[DFT (PBE)] CsMgCl₃, (112̄0)-cut slab, ~7 Å thick, indexed on the ordered crystal's axes, outermost Cl replaced by H: vertical height h between the lowest and highest atoms = 5.361 angstrom, shortest interatomic distance between a substituted site and the remainder of the film = 1.960 angstrom
[PBE+D3(BJ)] brucite MgH₂O₂, two-dimensional crystal, 5L: vertical height h between the lowest and highest atoms = 22.41 angstrom, mean interlayer distance = 4.595 angstrom
[DFT (PBE)] AuCu, (110) film, about 10 Å thick, with Ti for the outermost Au (remark: doubtful): vertical height h between the lowest and highest atoms = 8.068 angstrom
[DFT (PBE)] TiBr3, sheet (remark: doubtful: a reported test of magnetic order or of stability may not show what is said of it): vertical height h between the lowest and highest atoms = 3.010 angstrom
[r2SCAN+D3(BJ)] tetragonal CdCl₂ in P4̄m2, two-dimensional crystal, 5L (remark: doubtful: the cell may not be fully relaxed): vertical height h between the lowest and highest atoms = 23.94 angstrom, mean interlayer distance = 5.255 angstrom
[DFT (PBEsol)] Cr2F3Cl3, Co substituting for Cr in a sheet, 25% Co: vertical height h between the lowest and highest atoms = 2.427 angstrom, average distance from the dopant site to its 3 nearest neighbors = 2.035 angstrom, per-atom area change ΔA/A_0 = 0.502 %
[DFT (PBE)] MnBr₂, Li_Mn center in a sheet, dopant: Li, 14.3%: vertical height h between the lowest and highest atoms = 3.040 angstrom, average distance from the dopant site to its 6 nearest neighbors = 2.744 angstrom, per-atom area change ΔA/A_0 = -1.662 %
[DFT (PBE)] Bi3SbTe6, neutral Sb-on-Bi antisite (site 2 of 3) in a sheet, 20-atom cell: vertical height h between the lowest and highest atoms = 7.547 angstrom, average outward relaxation of the first-neighbor shell around the defect = -0.055 angstrom, maximum host-atom displacement Δr_max = 0.085 angstrom
[DFT (PBE)] SnBiSbTe4, neutral Sb vacancy in a sheet, 28-atom cell: vertical height h between the lowest and highest atoms = 11.27 angstrom, average outward relaxation of the first-neighbor shell around the defect = 0.041 angstrom, maximum host-atom displacement Δr_max = 0.186 angstrom
[DFT (PBEsol)] Rb₂CaH₄, (001)-cut slab, around 15 angstroms thick, outermost hydrogen swapped out for fluorine: vertical height h between the lowest and highest atoms = 11.73 angstrom, shortest interatomic distance between a substituted site and the remainder of the film = 2.176 angstrom
[DFT (PBEsol)] Na₂HCl, (112̄0)-cut slab, approx. thickness: 7 Å, orientation: {110} (parent cubic basis), substitution: I for outermost Cl: vertical height h between the lowest and highest atoms = 7.164 angstrom, shortest interatomic distance between a substituted site and the remainder of the film = 3.188 angstrom
[DFT (PBEsol)] NiGa₂S₄, V_S (q = 0) center (4-fold site) in a sheet, supercell of 28 atoms: vertical height h between the lowest and highest atoms = 8.685 angstrom, average outward relaxation of the first-neighbor shell around the defect = -0.335 angstrom, maximum host-atom displacement Δr_max = 1.337 angstrom
[DFT (PBEsol)] VOCl, v_O (q = 0) center in a sheet, supercell of 24 atoms: vertical height h between the lowest and highest atoms = 4.968 angstrom, average outward relaxation of the first-neighbor shell around the defect = -0.060 angstrom, maximum host-atom displacement Δr_max = 0.064 angstrom
[DFT (PBE)] NbWS2Se2, As substituting for Se (next to 2 Nb and 1 W) in a sheet, under +1.6% of biaxial strain in its plane, 8.33% As: vertical height h between the lowest and highest atoms = 3.443 angstrom, average distance from the dopant site to its 3 nearest neighbors = 2.632 angstrom, per-atom area change ΔA/A_0 = 0.000 %
[DFT (PBEsol)] WSSe, W_S (q = 0) center in a sheet, supercell of 36 atoms: vertical height h between the lowest and highest atoms = 3.582 angstrom, average outward relaxation of the first-neighbor shell around the defect = 0.009 angstrom, maximum host-atom displacement Δr_max = 0.094 angstrom
[DFT (PBEsol)] Ta2PdS6, W substituting for Ta in a sheet, 25% W: vertical height h between the lowest and highest atoms = 3.652 angstrom, average distance from the dopant site to its 7 nearest neighbors = 2.447 angstrom, per-atom area change ΔA/A_0 = -1.151 %
[DFT (PBEsol)] TaSn₂S₅Se, V_Sn (q = 0) center in a sheet, supercell of 36 atoms: vertical height h between the lowest and highest atoms = 3.344 angstrom, average outward relaxation of the first-neighbor shell around the defect = 0.168 angstrom, maximum host-atom displacement Δr_max = 0.515 angstrom
[DFT (PBE)] Sb₂Te₃, V_Sb (q = 0) center in a sheet, supercell of 35 atoms: vertical height h between the lowest and highest atoms = 7.386 angstrom, average outward relaxation of the first-neighbor shell around the defect = -0.008 angstrom, maximum host-atom displacement Δr_max = 0.197 angstrom
[rev-vdW-DF2] hexagonal GeC in P6̄m2, two-dimensional crystal, 3L (remark: doubtful): vertical height h between the lowest and highest atoms = 7.052 angstrom
[DFT (PBEsol)] GaSBr, As_S center in a sheet, dopant: As, 12.5%: vertical height h between the lowest and highest atoms = 5.863 angstrom, average distance from the dopant site to its 4 nearest neighbors = 2.532 angstrom, per-atom area change ΔA/A_0 = -0.798 %
[DFT (PBEsol)] TiSnSe₄, Sb_Sn center in a sheet, dopant: Sb, 16.7%: vertical height h between the lowest and highest atoms = 3.293 angstrom, average distance from the dopant site to its 6 nearest neighbors = 2.717 angstrom, per-atom area change ΔA/A_0 = 0.403 %
[DFT (PBE)] Fe₂AsI, Te_As center in a sheet, dopant: Te, 25%: vertical height h between the lowest and highest atoms = 3.868 angstrom, average distance from the dopant site to its 4 nearest neighbors = 2.622 angstrom, per-atom area change ΔA/A_0 = 1.973 %
[DFT (PBE)] Sb₂Se₃, Ge_Sb center (6-fold site) in a sheet, dopant: Ge, 12.5%: vertical height h between the lowest and highest atoms = 6.155 angstrom, average distance from the dopant site to its 6 nearest neighbors = 2.763 angstrom, per-atom area change ΔA/A_0 = -5.900 %
[DFT (PBEsol)] ScSbSeTe₂, Sb_Sc (q = 0) center in a sheet, supercell of 35 atoms: vertical height h between the lowest and highest atoms = 6.952 angstrom, average outward relaxation of the first-neighbor shell around the defect = 0.163 angstrom, maximum host-atom displacement Δr_max = 0.171 angstrom
[DFT (PBEsol)] Sn₂GeS₂Se₄, V_S (q = 0) center (next to 2 Ge and 1 Sn) in a sheet, supercell of 27 atoms: vertical height h between the lowest and highest atoms = 3.558 angstrom, average outward relaxation of the first-neighbor shell around the defect = 0.207 angstrom, maximum host-atom displacement Δr_max = 0.400 angstrom
[DFT (PBE)] TiSSe, As_S center in a sheet, dopant: As, 25%: vertical height h between the lowest and highest atoms = 3.218 angstrom, average distance from the dopant site to its 3 nearest neighbors = 2.541 angstrom, per-atom area change ΔA/A_0 = -0.911 %
[DFT (PBEsol)] BiScSeTe₂, V_Bi (q = 0) center in a sheet, supercell of 20 atoms: vertical height h between the lowest and highest atoms = 7.085 angstrom, average outward relaxation of the first-neighbor shell around the defect = 0.011 angstrom, maximum host-atom displacement Δr_max = 0.700 angstrom
[DFT (r2SCAN)] MgAl₂H₈, V_Al (q = 0) center in a sheet, supercell of 44 atoms: vertical height h between the lowest and highest atoms = 6.479 angstrom, average outward relaxation of the first-neighbor shell around the defect = -0.488 angstrom, maximum host-atom displacement Δr_max = 0.754 angstrom
[DFT (PBEsol)] BiSbTe₃, Si_Sb center in a sheet, doped with 25% silicon, biaxially strained in-plane by +0.8%: vertical height h between the lowest and highest atoms = 7.341 angstrom, average distance from the dopant site to its 6 nearest neighbors = 2.857 angstrom, per-atom area change ΔA/A_0 = 0.000 %
[DFT (LDA)] ordered MgI₀.₇₅Br₁.₂₅, S_I center (site 2 of 3) in a sheet, dopant: S, 11.1%: vertical height h between the lowest and highest atoms = 3.579 angstrom, average distance from the dopant site to its 3 nearest neighbors = 2.448 angstrom, per-atom area change ΔA/A_0 = -0.414 %
[DFT (PBEsol)] YCl, S_Cl center in a sheet, dopant: S, 5.56%: vertical height h between the lowest and highest atoms = 6.324 angstrom, average distance from the dopant site to its 3 nearest neighbors = 2.590 angstrom, per-atom area change ΔA/A_0 = 2.086 %
[DFT (PBEsol)] Mg3H2Cl4, (100) film, about 7 Å thick (on the ordered crystal's own axes), with I for the outermost Cl: vertical height h between the lowest and highest atoms = 8.540 angstrom, shortest interatomic distance between a substituted site and the remainder of the film = 2.670 angstrom